formula & symmetry & system & theory & remark & result \\
\hline
ScTiNi & P-62m & (10-10) slab, 9.1 Å thick film & DFT-r2SCAN & - & calculated band gap 0.00 eV \\
ordered Mg$_{0.25}$Zn$_{0.5}$Hg$_{0.25}$S$_{0.25}$Se$_{0.75}$ & Pm & - & DFT-PBEsol & doubtful & mean electronic relative permittivity 7.769; long-wavelength refractive index (mean over directions) 2.787 \\
Pb7SeTe6 & P-1 & neutral Se-on-Te antisite (site 2 of 3), 28-atom cell & DFT-PBEsol & - & calculated widest gap near the Fermi level 0.518 eV; calculated gap between filled and empty levels 0.518 eV \\
ordered In$_{0.5}$Ga$_{0.5}$Se & Pmma & - & rVV10 & - & shear modulus (Hill average) 13.16 GPa; Young's modulus (Hill average) 34.24 GPa; Poisson's ratio (Hill average) 0.301 \\